beta-Si3N4 in P63/m, hexagonal, oxygen-oxygen pair (O_N–O_i), N sublattice position coordinated by 3 Si atoms, mean separation 1.73 Å, total spin magnetization 1 μB (charge state 0), 0 μB (charge state -1)
functional: DD-r²SCAN
ε(0/−) − Ev: 1.92 eV
Ec − ε(0/−): 5.03 eV

ferroelectric orthorhombic ZrO2, barium atom occupying a zirconium lattice site
functional: HSE
remark: the host's gap may be too narrow
ε(0/2−) − Ev: 1.59 eV
Ec − ε(0/2−): 3.93 eV

alpha-quartz GeO2, germanium vacancy, total magnetic moment 1 μB for q = -3 and 0 μB for q = -4
functional: HSE
remark: one charge is never the lowest (negative U); an unsure charge correction
ε(3−/4−) − Ev: 4.22 eV
Ec − ε(3−/4−): 1.36 eV

zinc-blende GaP in F-43m, cubic, technetium atom occupying a gallium lattice site, minimum-energy configuration at every charge state
functional: r²SCAN
remark: not checked against measurements
ε(0/−) − Ev: 1.51 eV
shift per unit pressure of the (0/-1) defect level measured from the valence band edge, ET − EV: 0 meV/GPa
linear pressure coefficient of E_CBM − ε(0/-1): -19 meV/GPa